Computed values

We ran DD-r2SCANH on BeZnS2 (I-42d, No. 122) and found that its theoretical min. direct gap is 4.617 eV.
When K2ZnZrS4 (P2/m, No. 10) is calculated with Hartree-Fock, the theoretical min. direct gap is 8.095 eV.
When ordered Ga0.75Al0.25Sb0.25P0.75 (Pm, No. 6) is calculated with hybrid DFT (HSE06), the theoretical min. direct gap is 0.992 eV and the hole conductivity effective mass (directional harmonic mean) is 0.217 mₑ.
When BaB2HfO6 (R-3) is calculated with mBJ, the theoretical min. direct gap is 6.709 eV.